Computed values

According to PBEsol ΔSCF on r2SCAN+rVV10 geometries, a surface Al atom (bonded to 2 F and O, and to Cl of the adsorbate; 0.2 Å above the adsorbate-free surface's top heavy atom) beside reacted SiHCl3 (split into Cl2HSi (on O) and Cl (on Al)) on non-crystalline Al2O3 carrying 7.2 fluorine atoms per nm² of surface (surface coverage 0.90 nm⁻²) (remark: its lab check passed, but had no case like this; one small patch, and a learned potential made the glass; the surface is metastable, as it has a lower form; other products may be lower) has a XPS chemical shift of Al 2p3/2 from the substrate component of -0.33 eV.

According to HSE06 ΔSCF on r2SCAN+rVV10 geometries, a surface Al atom (bonded to 3 N; 2.8 Å below the adsorbate-free surface's top heavy atom) beside intact adsorbed BF3 on clean (10-10) surface of AlN (surface coverage 1.08 nm⁻²) (remark: its lab check passed, but had no case like this; at best metastable, as a reacted form is lower; a bond of the surface opens) has a XPS chemical shift of Al 2p3/2 from the substrate component of 1.15 eV.